With DFT-PBEsol, we obtain for KTlSc4Te8 (R3m) an incompressibility of 25 GPa.

Calculations on hexagonal NaTaW₂Si₆N₁₂ (P6₃/mcm, No. 193) with DFT-r2SCAN yield an incompressibility of 118 GPa.

Calculations on hexagonal titanium tin carbide Ti₄SnC₃ (P6₃/mmc, No. 194) with DFT-PBEsol yield an incompressibility of 189 GPa.

Calculations on orthorhombic lanthanum zirconium selenide La₂ZrSe₅ (Pnma, No. 62) with r²SCAN+rVV10 yield an incompressibility of 71 GPa.